DFT results

HSE06 predicts that Ru on Sn's site in rutile SnO2 in P42/mnm (charge 0, spin 1, about D2h symmetry, nucleus: Sn with 6 O at 2.06 to 2.07 Å, 3.19 Å from the atom with the most spin, mean of 2 alike) (remark: the isotropic part lacks core polarization) has an isotropic ¹¹⁹Sn hyperfine coupling constant A_iso of 64.0 MHz and an anisotropic part (A∥ − a)/2 of the ¹¹⁹Sn hyperfine interaction of 0.97 MHz.